First-principles data

Crystal, Space group, System, Functional, Remark, Highest Γ-point phonon frequency [cm-1]
Cu2HgPbS4, I-42m, +2% biaxial strain in the (001) plane, PET-OMat-S (machine-learned potential), without LO-TO splitting, 272
ordered Hf0.5Zr0.5SSe, "Cm, no. 8", "ε_[010] = +2%, uniaxial", rVV10, without LO-TO splitting, 287
ZrTiAg, "P4/mmm, no. 123", -, HSE06, without LO-TO splitting, 268
zinc silicon arsenide (ZnSiAs2), "R3m, no. 160", under biaxial strain of -2% in the (11-20) plane, GGA-PBEsol, without LO-TO splitting, 432
Na2LiAg3C6, R32, +1.5% uniaxial strain along [11-20], GGA-PBEsol, without LO-TO splitting, 1977
La2Ru2Zn, "Immm, no. 71", -, MACE-MPA-0 (machine-learned potential), without LO-TO splitting, 199
MoVTe4, "P-6m2, no. 187", -, rVV10, without LO-TO splitting, 277
ordered Mg0.25Hg0.75S0.5Te0.5, "Amm2, no. 38", -, GGA-PBEsol, without LO-TO splitting, 303